compound; symmetry; system; theory; remark; on-site IFC of La (softest axis) [eV/Å²]; on-site force constant of La along the intermediate principal axis [eV/Å²]; largest eigenvalue of the on-site force-constant matrix of La [eV/Å²]
3C-CSi; F-43m; La atom occupying a Si lattice site, uncharged, spin magnetic moment 1 μ_B; HSE06 hybrid DFT; from a small supercell, whose images affect the defect strongly; 15.8; 15.8; 21.1